Computed values

[DFT (r2SCAN)] α-Al2O3, Si-vacancy pair (SiAl–VAl), most favourable atomic arrangement for each defect charge (remark: the supercell may bias an open shell's anisotropy; not checked against measurements): minimum eigenvalue of the elastic dipole tensor P(q = -1), electron chemical potential at the VBM (positive for a defect that expands the host) = -3.2 eV, middle eigenvalue of the elastic dipole tensor, charge state -1, EF at the valence band maximum (positive for lattice expansion) = -0.7 eV, P1 in the -1 charge state for EF = Ev (elastic dipole principal values ordered P1 ≥ P2 ≥ P3, positive for dilatation of the crystal) = 0.3 eV
[DFT (r2SCAN)] β-Si3N4 [P63/m], B-O pair (B_Si–O_i), most favourable atomic arrangement for each defect charge (remark: not checked against measurements): minimum eigenvalue of the elastic dipole tensor P(q = -1), electron chemical potential at the VBM (positive for a defect that expands the host) = -12.5 eV, middle eigenvalue of the elastic dipole tensor, charge state -1, EF at the valence band maximum (positive for lattice expansion) = -6.1 eV, P1 in the -1 charge state for EF = Ev (elastic dipole principal values ordered P1 ≥ P2 ≥ P3, positive for dilatation of the crystal) = -3.7 eV
[hybrid DFT (HSE06)] AlN, B-C pair (BAl–CN), most favourable atomic arrangement for each defect charge (remark: not checked against measurements): minimum eigenvalue of the elastic dipole tensor P(q = +2), electron chemical potential at the VBM (positive for a defect that expands the host) = -15.1 eV, middle eigenvalue of the elastic dipole tensor, charge state +2, EF at the valence band maximum (positive for lattice expansion) = -10.2 eV, P1 in the +2 charge state for EF = Ev (elastic dipole principal values ordered P1 ≥ P2 ≥ P3, positive for dilatation of the crystal) = 19.6 eV
[DFT (r2SCAN)] wurtzite GaN [P63mc], Mg on Ga's site next to interstitial F, in its lowest form at each charge (remark: not checked against measurements): minimum eigenvalue of the elastic dipole tensor P(q = -2), electron chemical potential at the VBM (positive for a defect that expands the host) = 11.8 eV, middle eigenvalue of the elastic dipole tensor, charge state -2, EF at the valence band maximum (positive for lattice expansion) = 12.6 eV, P1 in the -2 charge state for EF = Ev (elastic dipole principal values ordered P1 ≥ P2 ≥ P3, positive for dilatation of the crystal) = 18.1 eV